DFT results

Compound, Method, Energy from the start [eV]
"Si: silicon with 1 O and 2 H added, and 1 Si removed, structure fec2b9", PBEsol, -1.26